Computed values

DFT-PBEsol predicts that the (11-20) facet of trigonal HgZn$_{2}$SeTe$_{2}$ in P3m1, No. 156 (6.4 Å thin film) has an electron affinity of 3.86 eV.
DFT (LDA) gives a F-on-O substitution (site 6 of 6) in orthorhombic HfZr$_{3}$O$_{8}$ in Pmm2, No. 25 (substituted fraction x = 1/16) a lattice constant a of 3.557 Å, a lattice constant b of 7.154 Å, a lattice constant c of 5.068 Å, a mean distance from the doped site to its 10 nearest neighbours of 2.413 Å and a change in volume per atom of 0.044 %.
DFT (LDA) predicts that a freestanding sheet of Mo$_{3}$S$_{4}$Te$_{2}$ (remark: doubtful) has an electron affinity of 3.53 eV.
DFT-PBEsol predicts that neutral antisite Mg on the Zn sublattice in rhombohedral MgZnO$_{2}$ in R-3m, No. 166 (28-atom cell, chemical potentials of the pure elements) has a formation energy of -2.91 eV.